Simulation summary

N(CH3)2(a) → CH3NCH2(a) + H(a) on TiN(100)-N/Ti; harmonic transition-state theory on r²SCAN+rVV10//rev-vdW-DF2 (remark: the same calculation in rev-vdW-DF2 missed its lab check on barriers; the saddle has no imaginary mode on a rigid slab); log10 kf(200 °C) in s⁻¹: 2.2; log10 kf(300 °C) in s⁻¹: 3.9; log10 kf(400 °C) in s⁻¹: 5.2; log10 kb (s⁻¹ per site, unit coverages) at 300 °C: 12.4